Simulation summary

r²SCAN gives neutral bismuth on the palladium site (Bi_Pd) (site 4 of 4) in V2Pd9Bi (P4/mmm) (24-atom supercell) a DOS within ~0.4 eV of EF of 0.723 states/eV per atom, a spin polarization near the Fermi level of 45.78 %, a net μ_spin per cell of 7.395 μ_B and a largest on-site spin moment of 1.889 μ_B.
r2SCAN+D3(BJ)-ATM predicts that Zr5Ti3N8 (P2/m) has a DOS within ~0.4 eV of EF of 0.369 states/eV per atom.